Simulation summary

DFT-PBEsol run on trigonal NaAcFeH6 (P3m1) finished: formation energy = -0.40 eV/atom
DFT-r2SCAN run on tetragonal Ta2MnIn (P4/mmm) (remark: doubtful) finished: mean Fermi velocity = 3.724 10⁵ m/s
QSGW run on rhombohedral Sr2ZrPbO6 (R3) finished: calculated band gap = 5.31 eV
r2SCAN+D3(BJ) run on monoclinic Bi2Sb2SeTe5 (Cm) finished: volume = 32.7 Å³/atom
TASK run on trigonal K6OSe2 (P-3m1) finished: median energy of the optical transitions = 8.547 eV
DFT-PBEsol run on wolframite indium tantalate, biaxially strained by +1% in the (010) plane finished: mean electron effective mass = 1.02 m_e
mTASK run on C28H16N2 (C2/c), +1.2% shear strain between [010] and [001] finished: calculated band gap = 1.92 eV
SevenNet-l3i5 (machine-learned potential) run on rhombohedral Ti2CoCuAl4 (R-3m) finished: volume = 14.0 Å³/atom